Formula & Functional & Oxygen coverage [ML] \\
\hline
oxygen on Ru(0001), after 30 L of O2 at 400 K & kinetic Monte Carlo on r2SCAN (our DFT code) & 0.47 \\
oxygen adsorbed on a single atomic layer of platinum on iridium (111) after a dose of 1000 langmuir of O2 at 700 kelvin & kinetic Monte Carlo on PET-MAD (a learned potential) & 0.26 \\
atomic oxygen on the W(110) surface following a 3 L O2 exposure at 300 K & kinetic Monte Carlo on the mean of r2SCAN and BEEF-vdW & 0.35 \\
atomic oxygen on the Nb(110) surface following a 300 L O2 exposure at 600 K & kinetic Monte Carlo on BEEF-vdW (Quantum ESPRESSO) & 1 \\